Calculated properties

r2SCAN predicts that Ga₄Re (Im3̄m) has an electric field gradient (EFG) V_zz at rhenium nuclei of 0.00 ×10²¹ V/m², an electric field gradient (EFG) V_zz at gallium nuclei of -19.5 ×10²¹ V/m², an electric field gradient asymmetry η at the gallium nucleus of 0.00, a modulus of the gallium nuclear quadrupole coupling e²Qq/h of 80.7 MHz and a position of the highest-frequency peak in the gallium NQR spectrum of 40.4 MHz.
r²SCAN+U+rVV10 predicts that Cu₂BaTlCl₆ (C2/c) has a mean energy of the filled copper 3d states measured from the Fermi level of -3.08 eV, a 3p orbital population per Cl atom (occupied states) of 5.6 and a mean energy of the filled chlorine 3p states measured from the Fermi level of -3.09 eV.
r2SCAN predicts that PtCoW₂ (I4/mmm) has a C_abs/V of a small sphere in water (400–700 nm) of 10 μm²/μm³ and a C_abs/V of a small sphere in water (700–1350 nm) of 3.4 μm²/μm³.
r²SCAN+rVV10 gives NaRbB₂Cl₈ (R3̄m) a volume of 23.6 Å^3/atom.
r2SCAN gives AlGaNi₄ (C2/m) an interband contribution to ε_2 at 0.5 eV of 60, an interband contribution to ε_2 at 0.75 eV of 38, an interband contribution to ε_2 at 1 eV of 28, an interband contribution to ε_2 at 1.25 eV of 22, an interband contribution to ε_2 at 1.5 eV of 17 and an interband contribution to ε_2 at 2 eV of 12.
r²SCAN+rVV10 predicts that AuAgTe₂S₂ (P2/c) has a spectral reflectance R(λ) at 450 nm of 42 %, a spectral reflectance R(λ) at 550 nm of 45 %, a spectral reflectance R(λ) at 633 nm of 45 % and a spectral reflectance R(λ) at 650 nm of 45 %.
r2SCAN predicts that ZnPtPdZr (F4̄3m) has a 4d orbital population per Zr atom (occupied states) of 3.0, a mean energy of the filled zirconium 4d states measured from the Fermi level of -3.19 eV, a 4d orbital population per Pd atom (occupied states) of 9.3, a mean energy of the filled palladium 4d states measured from the Fermi level of -3.57 eV, a 5d orbital population per Pt atom (occupied states) of 9.0 and a mean energy of the filled platinum 5d states measured from the Fermi level of -3.84 eV.
r2SCAN predicts that Ag₃ScCa₂ (P4/mmm) has a real dielectric function ε_1(633 nm) of -7.8 and an imaginary permittivity ε″ at 633 nm of 8.0.